monoclinic RuCo6 (C2/m), (001) slab, d_slab = 11.0 Å / DFT-PBEsol / average nearest-neighbor distance ⟨dNN⟩: 2.405 Å / extent of the slab's atomic coordinates along the surface normal: 9.962 Å / min. internuclear distance: 2.373 Å
TiSSe (P63mc), sheet, 4 layers / PBE+D3(BJ) / average nearest-neighbor distance ⟨dNN⟩: 2.452 Å / out-of-plane distance between the outermost atoms: 20.61 Å / average layer spacing d_avg: 5.870 Å
orthorhombic ZrTiN (Cmmm), (100) slab, d_slab = 10.4 Å / DFT-PBEsol / average nearest-neighbor distance ⟨dNN⟩: 2.114 Å / extent of the slab's atomic coordinates along the surface normal: 9.426 Å / min. internuclear distance: 2.001 Å
zircon-type lanthanum orthovanadate, (100) slab, d_slab = 11.3 Å / DFT-PBE / average nearest-neighbor distance ⟨dNN⟩: 1.843 Å / extent of the slab's atomic coordinates along the surface normal: 10.04 Å / min. internuclear distance: 1.676 Å
orthorhombic HfZrTiN3 (Imm2), (010) slab, d_slab = 4.4 Å / DFT-PBEsol / average nearest-neighbor distance ⟨dNN⟩: 2.149 Å / extent of the slab's atomic coordinates along the surface normal: 2.470 Å / min. internuclear distance: 2.122 Å
orthorhombic barium dibromide (Pnma), (001) slab, d_slab = 9.9 Å / DFT (r2SCAN) / average nearest-neighbor distance ⟨dNN⟩: 3.216 Å / extent of the slab's atomic coordinates along the surface normal: 8.589 Å / min. internuclear distance: 3.165 Å
4H-Ag (P63/mmc), (0001) surface, 16.4 Å film / DFT-PBEsol / average nearest-neighbor distance ⟨dNN⟩: 2.855 Å / extent of the slab's atomic coordinates along the surface normal: 13.97 Å / min. internuclear distance: 2.852 Å
trigonal Ge4SiC3 (P3m1), (11-20) slab, d_slab = 5.0 Å / DFT-PBE / average nearest-neighbor distance ⟨dNN⟩: 1.906 Å / extent of the slab's atomic coordinates along the surface normal: 4.760 Å / min. internuclear distance: 1.325 Å